Relaxed structures from a DFT study of the aqueous cleavage of the Si-N bond of Si(OH)3-NHSiH3 (a cluster model of silicon nitride) by acid hydrolysis with H3O⁺; 4 further explicit waters

They can include metastable forms and fragments. Learned potentials proposed many of the starting structures.

The reactants' complex (18 H, 1 N, 8 O and 2 Si atoms, charge +1, singlet), relaxed in B3LYP-D4 in a continuum of water:
29
pbc="F F F"
O 2.07 -2.511 0.409
Si 0.864 -1.462 0.675
O -0.47 -2.207 1.201
O 1.342 -0.202 1.562
N 0.514 -0.858 -1.001
Si 0.726 -1.965 -2.437
O -0.626 2.604 -0.297
O -0.547 1.563 2.205
O -2.032 0.263 -0.862
O -2.373 -0.447 1.859
O 1.761 1.674 -1.345
H 2.446 -3.044 1.126
H -1.235 -1.647 1.511
H 0.678 0.476 1.875
H -0.487 -0.499 -0.994
H 2.175 -2.09 -2.671
H 0.038 -1.298 -3.56
H 0.093 -3.248 -2.081
H -0.821 3.525 -0.53
H -0.602 2.089 1.366
H 0.249 2.396 -0.701
H -0.412 2.199 2.924
H -1.855 0.33 2.178
H -1.683 1.172 -0.719
H 1.07 0.017 -1.165
H -3.08 -0.599 2.505
H -2.363 -0.008 0.019
H 2.552 1.842 -0.807
H 2.006 1.937 -2.247

The products' complex (18 H, 1 N, 8 O and 2 Si atoms, charge +1, singlet), relaxed in B3LYP-D4 in a continuum of water:
29
pbc="F F F"
O -0.998 -0.134 -1.096
Si -1.918 -0.266 0.238
O -1.983 1.273 0.814
O -3.453 -0.708 -0.11
N 0.408 2.478 -0.181
Si 0.19 2.595 -2.001
O 1.264 -1.581 -1.181
O 0.781 -0.392 2.682
O -1.293 -1.309 1.327
O 2.167 0.392 0.458
O 0.203 -3.499 0.408
H -0.17 -0.674 -1.189
H -2.492 1.481 1.612
H 1.128 1.755 0.078
H -0.473 2.194 0.298
H 0.875 1.437 -2.595
H -1.257 2.641 -2.261
H 0.852 3.862 -2.372
H -3.63 -1.595 -0.456
H 0.981 -2.396 -0.69
H 1.643 -1.876 -2.023
H 1.256 -1.08 3.171
H 1.39 -0.117 1.953
H 0.707 3.367 0.24
H -0.515 -0.992 1.879
H 1.983 -0.341 -0.181
H 3.127 0.523 0.454
H -0.324 -4.183 -0.032
H -0.451 -2.853 0.757

An intermediate (18 H, 1 N, 8 O and 2 Si atoms, charge +1, singlet), relaxed in B3LYP-D4 in a continuum of water:
29
pbc="F F F"
O 0.383 1.934 -1.796
Si -0.434 1.372 -0.464
O 0.404 0.692 0.78
O -2.061 1.647 -0.299
N -0.118 3.11 0.369
Si 1.545 3.397 1.03
O 1.314 -1.699 -1.895
O -2.37 -1.874 -0.117
O -0.77 -3.599 1.325
O -0.765 -0.253 -1.326
O 1.319 -1.89 0.816
H 0.407 1.364 -2.577
H 0.673 -0.257 0.766
H -2.67 1.005 -0.689
H -0.367 3.839 -0.31
H 1.574 2.872 2.406
H 2.528 2.743 0.149
H 1.75 4.864 1.031
H 1.522 -1.854 -0.941
H 2.067 -1.201 -2.25
H -0.802 3.222 1.128
H -1.854 -2.545 0.391
H -2.929 -2.38 -0.726
H -1.031 -3.724 2.252
H -0.667 -4.496 0.968
H -1.396 -0.909 -0.866
H 0.044 -0.787 -1.629
H 0.633 -2.553 1.068
H 2.071 -2.039 1.409

An intermediate (18 H, 1 N, 8 O and 2 Si atoms, charge +1, singlet), relaxed in B3LYP-D4 in a continuum of water:
29
pbc="F F F"
O 0.692 -2.755 0.748
Si 0.268 -1.24 0.195
O -0.639 -1.17 -1.216
O 1.75 -0.859 -0.606
N -1.454 -1.552 1.245
Si -1.326 -1.365 3.036
O 2.532 1.693 -0.906
O 0.384 0.106 1.197
O -0.536 0.752 -3.121
O -1.216 2.224 0.492
O 0.257 2.633 -1.584
H 1.598 -3.019 0.533
H -1.565 -1.448 -1.196
H 1.962 -1.402 -1.378
H -2.173 -0.902 0.903
H -1.61 0.045 3.358
H -2.356 -2.243 3.641
H 0.014 -1.784 3.48
H 3.211 1.784 -1.592
H 1.232 0.573 1.165
H -0.074 1.92 -2.253
H 2.323 0.72 -0.85
H -0.719 1.469 0.89
H 0.118 0.53 -3.802
H -1.805 -2.487 1.005
H -1.208 2.926 1.162
H -0.528 -0.008 -2.482
H -0.336 2.542 -0.753
H 1.203 2.318 -1.311
